Computed values

Compound	Symmetry	System	Theory	Remark	Transition-state energy ETS for dissociative adsorption of N2 with the RPBE functional [eV]
La4P3Se	Cmmm	(010) surface	RPBE	on the La2PSe side of (010), next to La and P, at a higher saddle than the lowest, with the bond at 1.47 Å	2.626